DFT results

Q: What does r2SCAN+SOC give for Mo4Ag (I4/m, tetragonal)?
A: The D(E) averaged from about 0.2 eV below to about 0.2 eV above E_F is 0.894 states/eV per atom.

Q: What does PBEsol give for Sc2GeTe (P63/mmc, hexagonal)?
A: The D(E) averaged from about 0.2 eV below to about 0.2 eV above E_F is 0.231 states/eV per atom.